Simulation summary

r²SCAN predicts that rhombohedral Mg$_2$Ni$_3$Ga (11$\bar{2}$3) (R$\bar{3}$m) (NM calculation) has a work function φ of 4.14 eV.
r²SCAN predicts that the (001) surface of Pd2AlTe (P4/nmm) has a work function φ of 4.99 eV.
r²SCAN gives a (1 0 1) slab of tetragonal bismuth copper oxytelluride (BiCuOTe) (P4/nmm) a work function φ of 3.64 eV.
r²SCAN predicts that hexagonal LaIr$_2$Al$_9$ (10$\bar{1}$1) (P6/mmm) has a work function φ of 3.85 eV.
r²SCAN gives cubic LiNi$_2$Al (1 1 0) (Fm$\bar{3}$m) a work function φ of 4.19 eV.
PBEsol gives cubic BaPtSi (1 1 0) (P2$_1$3) a work function φ of 2.27 eV.
r²SCAN predicts that the (100) surface of Ta2WB2 (P4/mbm) has a work function φ of 4.28 eV.
r²SCAN gives orthorhombic Sc$_2$Os (2 1 0) (Pnma) a work function φ of 3.54 eV.